| Crystal | System | Theory | Remark | Energy relative to the average O site, charge +1 [eV] |
|---|---|---|---|---|
| H at an interstitial site in amorphous In-Si-Zn oxide (In:Si:Zn = 3:1:2 at. ratio) | site average, O bonded to 2×In + 2×Zn | r2SCAN | a learned potential made the glass; not checked against measurements | -0.24 |